Calculated properties

Within HSE, a (110)-oriented tetragonal Y₂PtIn surface (space group P4/mmm, #123) (5.0 Å film) is found to have a density of states within about 0.2 eV of the Fermi level of 0.669 states/eV per atom. a (110)-oriented tetragonal Ti₂TaMn surface (space group P4/mmm, #123) (4.2 Å film) was studied in GGA-PBEsol, where its density of states within about 0.2 eV of the Fermi level equals 1.307 states/eV per atom.